With DFT (r2SCAN), we obtain for LaMn4Si4Y3 (P4mm) a shear modulus of elasticity of 58.3 GPa, an elastic modulus of 140 GPa, a Poisson's coefficient ν of 0.20, a mass per unit volume of 5.09 g/cm^3, a B of 78.7 GPa and a universal anisotropy of 0.22. With r2SCAN+rVV10, we obtain for Cl6LiThTl (P-31c) a volume of 30 Å³ per atom. As measured, S (Fddd) has a bulk modulus of 7.61 GPa (298 K). With r2SCAN+rVV10, we obtain for S (C2) an incompressibility of 14 GPa. With DFT (r2SCAN), we obtain for O12P4RbYb (P21/c) a site-resolved magnetic moment (Yb) of 0.97 μ_B. With DFT (r2SCAN), we obtain for Al5Fe4Ru (P4/mmm) an electric field gradient (EFG) V_zz at ruthenium nuclei of 4.70 ×10²¹ V/m², a η_Q(Ru) of 0.76, an unsigned quadrupole coupling constant (QCC) of Ru of 52.3 MHz and a Ru NQR frequency ν_NQR (highest line) of 14.4 MHz. With r2SCAN shifted to the HSE06 gap, we obtain for orthorhombic CaZrO3 (Pnma) a threshold energy for direct absorption of 1 per micrometer of 5.78 eV, a calculated blueshift of the absorption onset from the bandgap of 0.14 eV, a threshold energy for direct absorption of 10 per micrometer of 6.00 eV, a direct absorption coefficient at 589 nm of 0.00 per μm and a limiting efficiency of a 0.5-micrometre-thick solar cell based on the direct absorption spectrum of 0.0 %. With DFT (r2SCAN), we obtain for Nb4Ir5Ga (Pmmm) a DOS at the Fermi level (SOC included) of 0.69 per eV per atom. Calculations on CaCuGa (C2/m) with DFT (r2SCAN) yield an incompressibility of 60 GPa. With DFT (r2SCAN), we obtain for BiNbPd6 (P4/mmm) a formation energy from the elements of -0.3 eV per atom. Calculations on CoGaPt2 (I4/mmm) with DFT (r2SCAN) yield a gallium 4p occupation number per atom of 2.4 and an occupied Ga 4p band centre relative to E_F of -4.68 eV. With DFT (r2SCAN), we obtain for La2IrPdC (P4/mmm) an electric field gradient (EFG) V_zz at lanthanum nuclei of -27.3 ×10²¹ V/m², a η_Q(La) of 0.28, an unsigned quadrupole coupling constant (QCC) of La of 136 MHz, a La NQR frequency ν_NQR (highest line) of 28.9 MHz, an electric field gradient (EFG) V_zz at palladium nuclei of 1.83 ×10²¹ V/m² and a η_Q(Pd) of 0.00. Calculations on CaTaNb2O8 (Cmmm) with DFT (r2SCAN) yield an ε″ (interband, 0.5 eV) of 1.7, an ε″ (interband, 0.75 eV) of 8.7, an ε″ (interband, 1 eV) of 5.6, an ε″ (interband, 1.25 eV) of 1.9, an ε″ (interband, 1.5 eV) of 0.93 and an ε″ (interband, 2 eV) of 0.13. Calculations on Al14GaZn (Amm2) with DFT (r2SCAN) yield a d_NN(Al–Al) of 2.81 Å, a nearest-neighbour Ga–Al distance of 2.81 Å and a nearest-neighbour Zn–Al distance of 2.82 Å. Calculations on AsLa4RhTe2 (P2/m) with r2SCAN+rVV10 yield a B of 57.0 GPa. Calculations on FrIrO3 (P63/mmc) with DFT (r2SCAN) yield a fraction of daylight transmitted by a 10-nm-thick film of 87 %, a width of the hyperbolic frequency range of 1.64 eV and an avg. Im ε_inter for λ from 800 to 2500 nm of 0.09. With r2SCAN+rVV10, we obtain for AgCsKSb (P21/m) a nearest-neighbour Ag–Sb distance of 2.69 Å, a nearest-neighbour K–Sb distance of 3.56 Å and a nearest-neighbour Cs–Ag distance of 3.75 Å.